Sr2MoCdO6 (Fm-3m)
functional: DFT-PBEsol
lowest zone-centre optic mode frequency (negative when imaginary): -192.9 cm⁻¹

Ge2TiSiO8 (Pmmm)
functional: DFT-PBEsol
mean atomic volume: 9.4 Å^3/atom

LiCu2Sc3 (P4/mmm)
functional: DFT-PBEsol
stiffness matrix element C33: 54.38 GPa
stiffness matrix element C44: 38.49 GPa
Poisson's ratio νH in the Hill approximation: 0.267
isotropic aggregate VP: 4.789 km s⁻¹
shear sound speed (polycrystalline): 2.698 km s⁻¹
Debye temperature derived from elastic moduli: 341.4 K

HgMg3S4 (Pmm2)
functional: DFT-PBEsol
average electron effective mass: 0.23 mₑ

BiCo2AsS2 (P2_1)
functional: DFT-HSE06
theoretical minimum direct band gap: 1.439 eV
harmonic mean of the directional hole effective masses: 0.331 mₑ

TlSbF6 (R-3)
functional: MS2
harmonic mean of the directional hole effective masses: 3.416 mₑ
relative energy vs. the R-3m polymorph: -1.59 meV atom⁻¹

BiSb3P4Te4 (P1)
functional: rVV10
bulk modulus K: 19 GPa

SiTe2 (Pa-3)
functional: HISS
remark: doubtful: it includes the strain energy of another functional's geometry
ΔE vs. 1T structure: 254.1 meV atom⁻¹